First-principles data

At the hybrid DFT (HSE06) level, an interfacial Ge dangling bond (Si₂Ge back-bonds) at SiO2 on unstrained Si0.75Ge0.25(001) (Si0.75Ge0.25 side of interface 1, d = 1.4 Å) (remark: one site in one model; this method failed its lab check on Si and SiC) shows a thermodynamic charge transition level ε(+1/0) referenced to the Si0.75Ge0.25 valence band maximum of 0.16 eV, an EC − Et (+1/0, Si0.75Ge0.25) of 0.84 eV, a +1/0 CTL referenced to the VBM of amorphous SiO2 of 4.32 eV, a conduction band minimum of amorphous SiO2 minus the (+1/0) charge transition level of 3.15 eV, a thermodynamic charge transition level ε(0/-1) referenced to the Si0.75Ge0.25 valence band maximum of 0.79 eV and an EC − Et (0/-1, Si0.75Ge0.25) of 0.22 eV.
According to TASK, a Si vacancy with added 2 H near the interface of HfO2/SiO2 on Si0.75Ge0.25(001) strained to Si (3.1 Å into Si0.75Ge0.25 from interface 1 (top (001) face of Si0.75Ge0.25, in contact with SiO2)) (remark: one site in one model; the same calculation in HSE06 missed its lab check) has a thermodynamic charge transition level ε(0/-1) referenced to the Si0.75Ge0.25 valence band maximum of 0.69 eV.
According to TASK, interstitial H near the interface of pseudomorphic Si0.75Ge0.25 on Si(001) (4.1 Å into the Si from interface 1, bonded to 2 Si at charge +1, bonded to 1 Si at charge -1) (remark: one site in one model; a metastable level in HSE06; the same calculation in HSE06 missed its lab check) has a thermodynamic charge transition level ε(0/-1) referenced to the Si0.75Ge0.25 valence band maximum of 0.33 eV.